DFT (LDA) gives a two-dimensional structure of WReSe₂S₂ (remark: doubtful: it includes the strain energy of another functional's geometry) a mixing energy relative to isostructural WReS₄ and WReSe₄ sheets of -7.510 meV per atom.

DFT-r2SCAN gives a two-dimensional structure of WReSeS₃ (remark: doubtful: the cell and its end members may not have kept one structure) a mixing energy relative to isostructural WReS₄ and WReSe₄ sheets of -8.657 meV per atom.